amorphous In-Zn oxide (In:Zn = 2:1), O atom (bonded to 1 In and 2 Zn; 3.24 Å from the defect) at an O vacancy with one H 4.4 Å away (charge -1; as H on metal; the missing O was bonded to 2 In and 2 Zn; the metals nearest to the vacant site are In at 1.8 Å, In at 2.0 Å, Zn at 2.2 Å, Zn at 3.2 Å and In at 3.5 Å) by DFT-r2SCAN (remark: not checked against measurements; a learned potential made the glass; the structure isn't a minimum in HSE06; it may ionize in a larger cell; metals trap two of the electrons, and in HSE06 such forms are almost never as stable as charge +1; without the cell's charged background, about 0.2 eV higher per unit of positive charge; with the core hole its sign may differ) -> initial-state chemical shift of the O 1s binding energy from its mean in the defect-free film -0.09 eV, ΔEB(O 1s, initial state) with respect to the same site in the defect-free cell 0.06 eV